Computed values

formula	symmetry	functional	result
Tl2YEu	P4/mmm	r2SCAN	Vzz at the Tl nucleus 2.23 ×10²¹ V/m²; η of the EFG at Tl 0.00
MgGeP2O8	C2/m	r²SCAN shifted to the HSE06 gap	refractive index for 589 nm light polarised parallel to the b-axis 1.68; refractive index n at 23° from [100] (λ = 589 nm) 1.69; 589 nm refractive index for polarization 24° off the c-axis 1.71
PtLa4AsS2	P2/m	r²SCAN+rVV10	resistivity × MFP, worst axis 46.7 ×10⁻¹⁶ Ω m²
Fe2CoB2	P4/mbm	r2SCAN	Fermi-level density of states 0.51 per eV per atom
PaYGe2O8	I-4m2	r²SCAN shifted to the HSE06 gap + spin-orbit coupling	direct absorption onset at α = 1 μm⁻¹ 4.72 eV; theoretical absorption onset energy minus bandgap 0.04 eV; direct absorption onset at α = 10 μm⁻¹ 4.88 eV; direct optical absorption coefficient α at λ = 589 nm 0.00 per μm; ideal solar conversion efficiency of a 0.5 micron thick PV cell without phonon-assisted absorption 0.0 %
Sc2W4Si5	Ibam	r2SCAN	Fermi-level DOS including spin-orbit effects 0.42 per eV per atom; E_coh (SOC) 6.09 eV per atom
CaAgAs	Pnma	r2SCAN	electron effective mass m* 0.13 m_0
CoZr2	Cmcm	r2SCAN	CIELAB lightness L* 80; color coordinate a* -2; color parameter b* 2; chroma C* 2
Zr2Hf2Mg	C2/c	r2SCAN	nearest-neighbour Hf–Zr distance 3.06 angstrom; first-neighbor distance r(Mg–Mg) 3.09 angstrom
ordered Ba0.3Sr0.7	Amm2	r2SCAN	V/N 59.4 A^3/atom
CrLiP2S7	C2	r²SCAN+rVV10	hole effective mass along the a axis 2.2 m_0; b-axis hole mass mh,b 3.9 m_0
Nb2Se2ICl	Imm2	r²SCAN+rVV10	magnitude of CQ(Cl) 14.6 MHz; highest Cl NQR frequency 7.33 MHz
GaMn4Cr	C2/m	r2SCAN	magnitude of CQ(Ga) 12.8 MHz; highest Ga NQR frequency 6.48 MHz
VSnSe2	P63/mmc	r2SCAN	⟨V_Bader⟩(Sn) 29.4 Å^3; ⟨V_Bader⟩(V) 10.2 Å^3; ⟨V_Bader⟩(Se) 25.4 Å^3
AlAu6Ca12	Im-3	r2SCAN	reflectance at a wavelength of 450 nm 49 %; reflectance at a wavelength of 550 nm 61 %; reflectance at a wavelength of 633 nm 60 %; reflectance at a wavelength of 650 nm 61 %
orthorhombic bismuth(III) fluoride	-	r2SCAN	electron effective mass m* 1.80 m_0
Ta13W3	Amm2	r2SCAN	⟨V_Bader⟩(Ta) 17.2 Å^3; ⟨V_Bader⟩(W) 19.4 Å^3
AlNiF5	Immm	HSE06	theoretical band-gap energy 5.94 eV
Fe3CaSi4O12	C2	HSE06	theoretical Eg (direct) 3.16 eV
Ga7Rh12Ca5	R-3m	r2SCAN	Rh 4d PDOS per atom integrated over occupied states 8.5; occupied Rh 4d band centre relative to EF -2.09 eV; Ga 4s PDOS per atom integrated over occupied states 1.2; occupied Ga 4s band centre relative to EF -6.84 eV; Ga 4p PDOS per atom integrated over occupied states 2.1; occupied Ga 4p band centre relative to EF -3.17 eV
CuNiSb	F-43m	r2SCAN	elastic modulus c11 159 GPa; elastic modulus c12 109 GPa; elastic modulus c44 37.8 GPa
Au5Ag	Amm2	r2SCAN	reflectance at a wavelength of 450 nm 49 %; reflectance at a wavelength of 550 nm 57 %; reflectance at a wavelength of 633 nm 86 %; reflectance at a wavelength of 650 nm 89 %
PuYRb2Se4	P2/m	r²SCAN+rVV10	E_hull 1 meV per atom; atomisation energy per atom 4.50 eV per atom; theoretical density 5.50 g/cm³; formation energy with SOC -1.920 eV per atom
OsKRbF6	P312	r2SCAN	energy separation between the spin-up and spin-down valence-band maxima 0.61 eV